{"formula": "thermal ALD of Cu on Cu(111) from [Cu(Me-amd)]2, then N2O", "case": "doses: 10 Pa for 2 s then 100 Pa for 10 s, with 5 s purges, Me-amd: N,N'-dimethylacetamidinate", "xc": "a mean-field microkinetic model on r2SCAN+rVV10//rev-vdW-DF2 (worse than guessing on published processes)", "remark": "this model missed its lab check; the precursor already loosens a ligand as it lands; the model has no sink for the precursor's carbon, so any that stays limits growth; saturation is unsure, as dense layers rebuild the surface; unlimited, CVD-like growth from an endless supply of gas, with solid C favoured", "net Cu loading per cycle at T = 200 °C [atoms/nm²]": 71, "net Cu loading per cycle at T = 400 °C [atoms/nm²]": 240000}
{"formula": "bare tetragonal SrTiO3(001), TiO2-ended", "case": "ordered monolayer of the alcohol C12H26O (R-OH → RO* + H*, R = dodecyl, H* on a surface anion), 4.95 molecules per nm², 3 per cell", "xc": "rev-vdW-DF2", "remark": "protons moved, so the layer isn't quite the equation's product", "count of tail torsion angles in the gauche state [per cell]": 0, "mean count of surface attachment bonds [per molecule]": 1, "mean O_ads–Ti_surf bond length [Å]": 1.97}
{"formula": "a-Y2Si2O7", "case": "reaction Si-O + HF → Si-F + H-O of one molecule with one Si-O bond, at one 1.58 Å bond picked for a low transition state, with the attacked Si bonded to 4 O, and the leaving O to 1 Si and 2 Y at angles of 99° and 158° to the bond", "xc": "r2SCAN+rVV10", "remark": "this method missed its lab check on reaction energies; a learned potential made the glass; other bonds change too; the search is unsure in glasses with a metal; the molecule splits at another bond first; the attacked bond doesn't fully break", "ΔEr with respect to the isolated gas molecule and the empty glass host (exothermic if < 0) [eV]": -0.53}
{"formula": "fluorinated (-111) surface of monoclinic HfO2 with 18.3 fluorine atoms per square nanometer", "case": "one impact of a neutral 50 eV Kr atom, incident along the normal, on a line that passes 1.14 Å from F 1.0 Å above the top and 1.30 Å from Hf 0.5 Å below the top, slab at 0 K, depths below the host's highest atom, negative above it", "xc": "r2SCAN molecular dynamics", "remark": "one trajectory, not a mean", "kinetic energy of the substrate at t = 316.2 fs [eV]": 16.20, "kinetic energy of the substrate at t = 522.7 fs [eV]": 11.43}
{"formula": "reaction Hf(N(CH3)2)3(NH2)* → Hf(N(CH3)2)3(NH)* + H* on Hf/N-terminated HfN(100)", "xc": "RPBE//rev-vdW-DF2", "reaction barrier measured from the adsorbed reactant [eV]": 1.32}
{"formula": "fourth TS on the aqueous pathway for NH2O⁻-induced Si–N bond cleavage in the Si(NHSiH3)3–NH2 cluster representing silicon nitride", "case": "3 further explicit waters, etchant at 1 mol/L, associative path; at this point: Si-N breaks", "xc": "ωB97M-V/SMD//B3LYP-D4", "Si-N WBO (bond to leaving group)": 0.15}
{"formula": "lutetium-doped Hf0.5Zr0.5O2 in the polar Pca2_1 phase, Lu on 6.25% of cation sites with compensating V_O on 1.56% of O sites", "case": "(001) film at +2% biaxial strain, one quasi-random Hf15Zr15Lu2O63 cell, lowest unconstrained path found for polarization reversal in 32 formula units", "xc": "r2SCAN+rVV10", "remark": "not checked against measurements; the path passes a structure below both polar states", "transition-state energy for polarization switching, relative to the initial polar state [meV per formula unit]": 12.7}
{"formula": "amorphous ternary oxide containing indium and gallium in a mole ratio of 1 to 1", "case": "O atom (bonded to 3 In and 1 Ga; to 2 In and 1 Ga without the defect; 3.78 Å from the defect) at interstitial H (charge -1; as a hydroxyl; nearest metals Ga at 2.4 Å, In at 2.5 Å, In at 2.6 Å, Ga at 2.6 Å and Ga at 2.8 Å)", "xc": "LAK on r2SCAN geometries", "remark": "such values missed their lab check; a learned potential made the glass; it may ionize in a larger cell; metals trap two of the electrons, and in HSE06 such forms are almost never as stable as charge +1; includes a lasting rearrangement of the glass", "¹⁷O quadrupole coupling constant (C_Q) [MHz]": -3.29}